DFT results

We ran DFT-LDA on a neutral vacancy on the Si sublattice (site 1 of 8) in Zr2Ti5NiSi8 in No. 6 (32-atom cell, μ_i = μ_i(pure element)) (remark: doubtful: it includes the strain energy of another functional's geometry) and found that its formation energy E_f is 2.21 eV.

When the (0 1 0) surface of ZrAuGa in No. 62 (t_film = 8.0 Å) is calculated with N12, the average DOS within approximately ±0.2 eV of the Fermi level is 0.973 states/eV per atom.

We ran optB88-vdW on ordered Cd0.25Mg0.5Zn0.25Te in No. 25 and found that its m_e* is 0.13 mₑ.

When Sn substituting for Ta (3-fold site) in Ba5Ta4O15 in P-3m1 (1 in 4) is calculated with r2SCAN-L, the net μ_spin per cell is 1 μB and the maximum site-projected spin moment is 0.284 μB.